When the band of the O-H stretch of hydrogen-bonded OH bonded to Ge (one mode per cell) at the reacting site after the step Ge-O-H* + HfCl4 → Ge-O-HfCl3* + HCl (earlier: GeCl4 binds at O-H and loses Cl as HCl, then H2O replaces the grafted group's Cl with OH, releasing HCl (three times)) on low-cristobalite SiO₂(101) (single-silanol coverage: 4.9 nm⁻²) (in-plane cell area of 1.6 nm²) is calculated with r²SCAN+rVV10 (remark: such values missed their lab check in r2SCAN+rVV10; the product may have lower forms), the harmonic vibrational wavenumber ν̃ is 3281 1/cm and the harmonic frequency ω of the deuterated analog (D for H) is 2393 1/cm.